Computed values

AlB3As4 (P-43m, no. 215) by PBEsol → energy of mixing from BAs and AlAs in the F-43m structure 213.6 meV/atom
AlBAs2 (P-4m2, no. 115) by r2SCAN+rVV10 (remark: doubtful: it includes the strain energy of another functional's geometry) → energy of mixing from BAs and AlAs in the F-43m structure 232.8 meV/atom